DFT results

At the DFT-PBEsol level, intermetallic HfIn6 (Fm-3m, No. 225) shows an intrinsic resistivity at 300 K of 26.6 μΩ·cm.
At the DFT-r2SCAN level, intermetallic PtPd3 (Pmm2, No. 25) shows an average DOS within approximately ±0.2 eV of the Fermi level of 2.036 states/eV per atom, a ⟨vF⟩ of 2.319 10⁵ m/s, a Drude plasma energy ħω_p averaged over directions of 5.851 eV and an orientationally averaged ρλ figure of merit of 5.162 10⁻¹⁶ Ω m².
At the HISS level, SrMgS2O8 (R-3) (+3% biaxial strain in the (0001) plane, other dimensions held) shows a calculated Eg of 8.92 eV.
According to DFT-r2SCAN, intermetallic TiTa2Nb2 (C2/m, No. 12) has an average DOS within approximately ±0.2 eV of the Fermi level of 1.450 states/eV per atom.
At the PET-OMAD-S (machine-learned potential) level, strontium platinum antimonide (SrPtSb2) (Cmmm, No. 65) shows a compression modulus of 58 GPa.
According to PET-MAD-S 1.6 (machine-learned potential), Cd2Hg4STe5 (P3m1) has an E_f of -0.33 eV/atom.
At the HSE06+D3 level, InGaSSe (P63mc, No. 186) (remark: without LO-TO splitting) shows a highest optical phonon frequency at Γ of 317 1/cm.
At the DFT-HSE06 level, η-Hf3N2 (R-3m) shows an E_f of -1.52 eV/atom.
According to DFT-PBEsol, vanadium niobium nitride (V3NbN4) (I4/mmm, No. 139) has a calculated Eg of 0.00 eV.
According to EV93, MgGa2HfO6 (R3) has an average high-frequency dielectric constant of 3.996, a long-wavelength index of refraction (isotropic average) of 1.999 and an optical anisotropy Δn (ne − no) of -0.045.
According to DFT-r2SCAN, strontium calcium hafnium nitride (SrCaHf2N4) (P4mm, No. 99) (+0.8% biaxial strain parallel to (001)) has an E(ε) − E(0) of 1.395 meV atom⁻¹ and a half-trace of the in-plane stress tensor (compression negative) of 1.714 GPa.
According to DFT-HSE06, magnesium cadmium zinc sulfide (MgCdZn2S4) (R3m, No. 160) has a calculated direct gap Eg,dir of 2.802 eV.